Within r2SCAN, an In atom (with a share of the trapped electrons; neighbours O at 2.08, 2.17, 2.18 and 2.22 Å; nearest metal Zn at 2.65 Å; 1.86 Å from the defect) at an O vacancy (charge 0; the missing O was bonded to 3 In and 1 Zn; nearest metals Zn at 1.8 Å, In at 1.9 Å, In at 2.1 Å, In at 2.2 Å and In at 3.6 Å) in amorphous In-Ga-Zn oxide (In:Ga:Zn = 2:1:1) (remark: a learned potential made the glass; includes a lasting rearrangement of the glass) is found to have a gain of s electrons in the atom's sphere (relative to the same atom without the defect) of 0.09. An In atom (with a share of the trapped electrons; neighbours O at 2.07, 2.19, 2.37, 2.37 and 2.46 Å; nearest metal Zn at 2.71 Å; 2.0 Å from the defect) at an O vacancy (charge 0; the missing O was bonded to 1 In and 3 Zn; nearest metals Zn at 1.7 Å, Zn at 1.9 Å, In at 2.0 Å, Zn at 2.5 Å and Ga at 3.5 Å) in a-InGaZnO4 was studied in r2SCAN (remark: a learned potential made the glass; it may ionize in a larger cell), where its gain of s electrons in the atom's sphere (relative to the same atom without the defect) equals 0.12. An In atom (with a share of the trapped electrons; neighbours O at 2.09, 2.13, 2.31 and 2.32 Å; nearest metal Zn at 2.60 Å; 4.65 Å from the defect) at interstitial H (charge -1; as a hydroxyl; nearest metals Zn at 2.4 Å, Zn at 2.5 Å, Zn at 2.6 Å, Ga at 2.6 Å and Zn at 3.0 Å) in amorphous In-Ga-Zn oxide (In:Ga:Zn = 1:3:6) was studied in r2SCAN (remark: a learned potential made the glass; metals trap two of the electrons, and in HSE06 such forms are almost never as stable as charge +1; includes a lasting rearrangement of the glass), where its gain of s electrons in the atom's sphere (relative to the same atom without the defect) equals 0.20. Within r2SCAN, an In atom (with a share of the trapped electrons; neighbours O at 2.08, 2.12, 2.31 and 2.39 Å; nearest metal In at 2.80 Å; 1.97 Å from the defect) at an O vacancy (charge 0; the missing O was bonded to 4 In; nearest metals In at 1.8 Å, In at 2.0 Å, In at 2.6 Å, In at 3.0 Å and In at 3.7 Å) in a-In2O3 (remark: a learned potential made the glass; it may ionize in a larger cell) is found to have a gain of s electrons in the atom's sphere (relative to the same atom without the defect) of 0.14.